Computed values

| Crystal | Symmetry | Theory | Formation enthalpy [eV atom⁻¹] |
|---|---|---|---|
| La2Ni3Si | Fmmm | r2SCAN | -0.46 |
| SmOI | P4/nmm | r2SCAN+rVV10 | -3.03 |
| C32H16GeI2N8 | P-1 | r2SCAN+rVV10 | 0.04 |
| RhPdCu | Pmmn | r2SCAN | 0.01 |